Simulation summary

bixbyite indium sesquioxide, vacancy–W complex (V_In–W_In), charge +1, spin 1/2, on the In site with 6 O at a mean 2.18 Å and the In site with 6 O at a mean 2.19 Å, about C1 symmetry, nucleus: In with 6 O at 2.11 to 2.22 Å, 2.16 Å from the atom with the most spin
functional: PBEsol on HSE06 geometries
remark: this charge is never the stable one; the isotropic part lacks core polarization
A_iso(¹¹⁵In): -131 MHz
b(¹¹⁵In) (A∥ = a + 2b): -1.61 MHz